HSE12 run on orthorhombic CaGa2S2Se2 (#66) finished: average volume per atom = 23.9 Å³ per atom
GGA-PBEsol run on tetragonal KLaTi2O6 (#123) finished: average volume per atom = 11.8 Å³ per atom
GGA-PBEsol run on B3AlP3Sb (Cm) finished: average volume per atom = 15.1 Å³ per atom
r²SCAN run on rhombohedral In3Ga2P2Sb3 (#160), [0001] axis strained uniaxially by -0.5% finished: average volume per atom = 28.8 Å³ per atom